Simulation summary

interstitial H in amorphous InGaZnO4 of low density (4.75 g/cm³), 168-atom sample no. 7
functional: HSE06 (relaxed in HSE06) + transition-state theory with r2SCAN prefactors
remark: a learned potential made the glass; the activation energy is too high, to judge by measurements
log10 of the defect's diffusivity in cm²/s (at 100 °C, Fermi level at the conduction band minimum, with trapping at charge -1): -22.5
log10 of the defect's diffusivity in cm²/s (at 200 °C, Fermi level at the conduction band minimum, with trapping at charge -1): -18.0
log10 of the defect's diffusivity in cm²/s (at 300 °C, Fermi level at the conduction band minimum, with trapping at charge -1): -15.0
log10 of the defect's diffusivity in cm²/s (at 400 °C, Fermi level at the conduction band minimum, with trapping at charge -1): -13.0

F on O's site in a stack of monoclinic HfO2(010) between TiN(001) electrodes with 7.5 more O per nm², 1.6 Å from the electrode's outer plane at interface 1, at a site bonded to 1 Hf + 1 Ti, 9.4×10¹³ per cm²
functional: hybrid DFT (HSE06)
remark: one site in one model
number of Bader electrons that the electrode gains from the defect: 0.35
Bader charge of the F atom: -0.78 e

monoclinic Ga$_{2}$O$_{3}$, Pd interstitial
functional: r2SCAN with HSE06 band edges
remark: a lower state may be missing; less sure for a partly filled d or f shell; an unsure finite-size correction; the host's gap may be too narrow
transition level above valence band (+4/+2): 1.27 eV
transition level below conduction band (+4/+2): 2.93 eV

a-SiO$_{2}$ (1.4 free OH nm⁻²), etch step (*O)3SiF + HF(g) + H2O(g) → (*O)2SiF2 + *OH + H2O(g) (HF breaking the Si-O back bond, with H2O as the proton's relay), Si site with initial bond lengths Si-F 1.58 Å and Si-O 1.62, 1.64, 1.66 Å, breaking the 1.66 Å bond, 1.45 nm² cell
functional: r2SCAN+rVV10
remark: one patch of a glass that a learned potential made; one site of one small amorphous model; other bonds change too; the surface is metastable, as it has a lower form
length of the new Si-F bond in the product: 1.59 Å
length of the new O-H bond in the product: 0.96 Å